fluorinated m-HfO2(001) (7.6 bridging F nm⁻²) after exchange of 2.8 O nm⁻² for 2 F apiece, 1.05 nm² surface cell by rev-vdW-DF2//r2SCAN+rVV10 (remark: a rebuilt layer, which a real surface needn't reach; the starting surface has a lower form) => shift of the vacuum level from the unmodified surface (against the potential deep in the slab) 0.87 eV
amorphous In-Ga-Zn oxide (In:Ga:Zn = 1:1:2), Ga atom (bonded to 4 O; 2.90 Å from the defect) at an O vacancy with one H 3.7 Å away (charge -1; as H on metal; the missing O was bonded to 2 Ga and 1 Zn; the metals nearest to the vacant site are Zn at 1.4 Å, In at 1.9 Å, Zn at 2.3 Å, Ga at 3.0 Å and Zn at 3.3 Å) by r2SCAN meta-GGA (remark: such values missed their lab check; a learned potential made the glass; metals trap two of the electrons, and in HSE06 such forms are almost never as stable as charge +1; the sign means little, as η is near 1) => quadrupole coupling C_Q of ⁷¹Ga 11.5 MHz, field-gradient asymmetry η 0.94
wurtzite GaN co-doped with Li (12.5% of cation sites) and Hf (25% of cation sites), no applied stress, one quasirandom Ga30Hf12Li6N48 supercell, single-domain homogeneous reversal by way of the h-BN-type structure by r2SCAN+rVV10 => volume per cation site (at the transition state) 23.52 Å³, c/a ratio (at the transition state) 1.327, calculated band gap (at the transition state) 1.81 eV
zinc-blende Si0.5Ge0.5, oxygen–vacancy defect pair (O_i–v_Si), ordered-alloy cell, N↑ − N↓ equivalent to 0 μB with defect charge 0 and 1 μB with defect charge -1 by HISS (remark: the same atoms are lower as another defect; this method missed its lab check) => transition level above valence band (0/-1) 0.65 eV, transition level below conduction band (0/-1) 0.70 eV